Compound  Symmetry  System  Theory  Remark  Result
Ruddlesden-Popper Ba2ZrO4  -  C_i defect  r2SCAN  with one O atom pushed out of its site  single-atom carbon binding energy in the host -4.13 eV; volume occupied by a single inserted C atom 13.6 Å^3
L13 Pt3Cu  -  C_i defect  r2SCAN  -  single-atom carbon binding energy in the host -1.95 eV; volume occupied by a single inserted C atom 9.7 Å^3; difference in total cell magnetic moment (with minus without one interstitial C atom) 0.00 μ_B
IrGe  No. 62  C_i defect  r2SCAN  -  single-atom carbon binding energy in the host -2.18 eV; volume occupied by a single inserted C atom 6.4 Å^3; difference in total cell magnetic moment (with minus without one interstitial C atom) 0.00 μ_B
Hf2AlN MAX phase  -  C_i defect  r2SCAN  -  single-atom carbon binding energy in the host -0.70 eV; volume occupied by a single inserted C atom 5.7 Å^3; difference in total cell magnetic moment (with minus without one interstitial C atom) 0.00 μ_B
Fe7Ni2  P-3m1  interstitial C  r2SCAN  -  single-atom carbon binding energy in the host -1.55 eV; volume occupied by a single inserted C atom 6.2 Å^3; difference in total cell magnetic moment (with minus without one interstitial C atom) -1.96 μ_B
Ni8GeSi7  P-1  interstitial C  r2SCAN  -  single-atom carbon binding energy in the host -3.07 eV; volume occupied by a single inserted C atom 9.3 Å^3; difference in total cell magnetic moment (with minus without one interstitial C atom) 0.00 μ_B
MgGa2GeN4  No. 121  C_i defect  r2SCAN  with the framework broken  single-atom carbon binding energy in the host -5.17 eV
Ti3N2  No. 167  C_i defect  r2SCAN  -  single-atom carbon binding energy in the host 0.85 eV; volume occupied by a single inserted C atom 3.6 Å^3; difference in total cell magnetic moment (with minus without one interstitial C atom) 0.00 μ_B
Cu23Ag17  No. 1  C_i defect  r2SCAN  -  single-atom carbon binding energy in the host -2.01 eV; volume occupied by a single inserted C atom 7.8 Å^3; difference in total cell magnetic moment (with minus without one interstitial C atom) 0.00 μ_B
wurtzite InP  P63mc  interstitial C  r2SCAN+rVV10  -  single-atom carbon binding energy in the host -4.47 eV; volume occupied by a single inserted C atom 15.3 Å^3; difference in total cell magnetic moment (with minus without one interstitial C atom) 2 μ_B
Pd2Pt8Zn  No. 12  C_i defect  r2SCAN  -  single-atom carbon binding energy in the host -1.63 eV; volume occupied by a single inserted C atom 8.7 Å^3; difference in total cell magnetic moment (with minus without one interstitial C atom) 0.00 μ_B
HgCd3Te4  No. 121  C_i defect  r2SCAN+rVV10  -  single-atom carbon binding energy in the host -5.33 eV; volume occupied by a single inserted C atom 14.2 Å^3; difference in total cell magnetic moment (with minus without one interstitial C atom) 2 μ_B